ZnBeS2 (R3m) by r2SCAN meta-GGA (remark: signs depend on the cell's orientation) → piezoelectric strain coefficient d15 0.2 pC/N, piezoelectric strain coefficient d22 1.0 pC/N, piezoelectric strain coefficient d31 -0.1 pC/N, piezoelectric strain coefficient d33 0.1 pC/N
LiGaSiO4 (Pna21) by r2SCAN meta-GGA (remark: signs depend on the cell's orientation) → piezoelectric strain coefficient d15 -5.3 pC/N, piezoelectric strain coefficient d24 -4.5 pC/N, piezoelectric strain coefficient d31 -1.0 pC/N, piezoelectric strain coefficient d32 -3.8 pC/N, piezoelectric strain coefficient d33 6.7 pC/N
chalcopyrite AGS by r2SCAN meta-GGA (remark: signs depend on the cell's orientation) → piezoelectric strain coefficient d14 13.5 pC/N, piezoelectric strain coefficient d36 3.8 pC/N
ZrV2Se4 (Cm, #8) by r2SCAN and PBEsol+U (remark: signs depend on the cell's orientation) → piezoelectric strain coefficient d11 0.1 pC/N, piezoelectric strain coefficient d12 -1.4 pC/N, piezoelectric strain coefficient d13 0.8 pC/N, piezoelectric strain coefficient d15 -3.7 pC/N, piezoelectric strain coefficient d24 -0.9 pC/N, piezoelectric strain coefficient d26 2.5 pC/N
tricobalt tellurate (R3, #146) by r2SCAN+U and HSE06 (remark: signs depend on the cell's orientation) → piezoelectric strain coefficient d11 -1.6 pC/N, piezoelectric strain coefficient d14 1.4 pC/N, piezoelectric strain coefficient d15 2.4 pC/N, piezoelectric strain coefficient d22 0.3 pC/N, piezoelectric strain coefficient d31 -0.3 pC/N, piezoelectric strain coefficient d33 2.1 pC/N
Sr2YCu2FeO7 (Ima2, #46) by r2SCAN+U and HSE06 (remark: signs depend on the cell's orientation) → piezoelectric strain coefficient d15 3.2 pC/N, piezoelectric strain coefficient d24 0.1 pC/N, piezoelectric strain coefficient d31 2.4 pC/N, piezoelectric strain coefficient d32 -0.2 pC/N, piezoelectric strain coefficient d33 -2.9 pC/N
Mn2FeGaO6 (P1, #1) by r2SCAN+U and HSE06 (remark: signs depend on the cell's orientation) → piezoelectric strain coefficient d31 -2.8 pC/N, piezoelectric strain coefficient d32 -0.6 pC/N, piezoelectric strain coefficient d33 -0.7 pC/N, piezoelectric strain coefficient d34 10.3 pC/N, piezoelectric strain coefficient d35 -0.8 pC/N, piezoelectric strain coefficient d36 2.4 pC/N
FeSi4As4 (P1, #1) by r2SCAN meta-GGA (remark: signs depend on the cell's orientation) → piezoelectric strain coefficient d11 1.4 pC/N, piezoelectric strain coefficient d12 0.1 pC/N, piezoelectric strain coefficient d13 -1.2 pC/N, piezoelectric strain coefficient d14 0.1 pC/N, piezoelectric strain coefficient d15 0.4 pC/N, piezoelectric strain coefficient d16 -0.3 pC/N
ZnAlBS4 (I-4, #82) by r2SCAN meta-GGA (remark: signs depend on the cell's orientation) → piezoelectric strain coefficient d14 -1.9 pC/N, piezoelectric strain coefficient d15 0.1 pC/N, piezoelectric strain coefficient d31 0.6 pC/N, piezoelectric strain coefficient d36 -4.2 pC/N
SrCaMgBi2 (Cmc21, #36) by r2SCAN+rVV10 and r2SCAN (remark: signs depend on the cell's orientation) → piezoelectric strain coefficient d15 2.9 pC/N, piezoelectric strain coefficient d24 10.5 pC/N, piezoelectric strain coefficient d31 -3.2 pC/N, piezoelectric strain coefficient d32 11.1 pC/N, piezoelectric strain coefficient d33 -9.3 pC/N
Y2Be2SiO7 (P-421m) by r2SCAN meta-GGA (remark: signs depend on the cell's orientation) → piezoelectric strain coefficient d14 6.0 pC/N, piezoelectric strain coefficient d36 3.2 pC/N
CrSnSbO6 (P42nm) by r2SCAN+U and HSE06 (remark: signs depend on the cell's orientation) → piezoelectric strain coefficient d15 -0.3 pC/N, piezoelectric strain coefficient d31 -0.1 pC/N, piezoelectric strain coefficient d33 0.2 pC/N
Cd2SnGeP4 (I-4, #82) by r2SCAN meta-GGA (remark: signs depend on the cell's orientation) → piezoelectric strain coefficient d14 2.5 pC/N, piezoelectric strain coefficient d15 -0.4 pC/N, piezoelectric strain coefficient d31 -0.4 pC/N, piezoelectric strain coefficient d36 -0.6 pC/N
Be2Si2As3P (C2, #5) by r2SCAN meta-GGA (remark: signs depend on the cell's orientation) → piezoelectric strain coefficient d34 1.5 pC/N, piezoelectric strain coefficient d36 1.4 pC/N
TlSbP2Se6 (P21, #4) by r2SCAN+rVV10 and r2SCAN (remark: signs depend on the cell's orientation) → piezoelectric strain coefficient d14 9.7 pC/N, piezoelectric strain coefficient d16 -18.9 pC/N, piezoelectric strain coefficient d21 -0.2 pC/N, piezoelectric strain coefficient d22 -23.1 pC/N, piezoelectric strain coefficient d23 8.0 pC/N, piezoelectric strain coefficient d25 3.0 pC/N
AgMg2InSe4 (I-42m, #121) by r2SCAN+rVV10 and r2SCAN (remark: signs depend on the cell's orientation) → piezoelectric strain coefficient d14 -10.2 pC/N, piezoelectric strain coefficient d36 -10.5 pC/N